Computed values

CoCu₂Al [No. 99] | r²SCAN | magnetic moment 0.20 μ_B/atom
Dy3Fe2Al6 [Pmmn] | GGA-PBE | average volume per atom 18.9 A^3/atom
Ba₃ZrTi₂O₉ [No. 38], biaxially strained by +1% in the (001) plane | GGA-PBEsol | strain energy 2.810 meV per atom | mean in-plane normal stress in the tension-positive convention 3.352 GPa
Lu₄CoGa₆Al₆ [No. 229] | GGA-PBE | maximum local spin moment 0.000 Bohr magnetons